Simulation summary

Calculations on AgAs4Ba2Li3Sr2 (Imm2) with PET-MAD-S 1.6 (machine-learned potential) yield a bulk modulus of 43 GPa. Calculations on AsCuIn2Te2 (I-4m2) with vdW-DF2 yield a bulk modulus of 34 GPa. Calculations on AuSrZn3 (I4mm) with PET-OMAD-S (machine-learned potential) yield a bulk modulus of 61 GPa. Calculations on Ni3In2Bi (P-6m2) with SevenNet-0 (machine-learned potential) yield a bulk modulus of 109 GPa. Calculations on AlAsN2Zr4 (P-6m2) with PBEsol yield a bulk modulus of 160 GPa. With MACE-MPA-0 (machine-learned potential), we obtain for Eu2Pd3 (Immm) a bulk modulus of 65 GPa. Calculations on Al3Fe2 (P-3m1) with PBEsol (remark: not the ground state) yield a bulk modulus of 120 GPa. With PBEsol, we obtain for CIn2S (P-4m2) a bulk modulus of 86 GPa. With PBEsol, we obtain for AgRuSi2Sr2 (P-4m2) a bulk modulus of 28 GPa. With PET-OMat-S+D3(BJ) (machine-learned potential), we obtain for AuBrS2 (C2221) a bulk modulus of 18 GPa. With PBEsol, we obtain for InNiTi (P63/mmc) a bulk modulus of 137 GPa. With PET-MAD-S 1.6 (machine-learned potential), we obtain for As4BeGe2Hg (I-42m) a bulk modulus of 66 GPa. Calculations on Ba2Cl3S3SrTl3 (Cm) with rVV10 yield a bulk modulus of 25 GPa. With MACE-MPA-0 (machine-learned potential), we obtain for Sr2BiTaO6 (C2/m) a bulk modulus of 125 GPa. Calculations on Cd3MgSeTe3 (P3m1) with PET-OMAD-S+D3(BJ) (machine-learned potential) yield a bulk modulus of 45 GPa. Calculations on Ag4Zn2Ga (Cmmm) with PBEsol yield a bulk modulus of 100 GPa.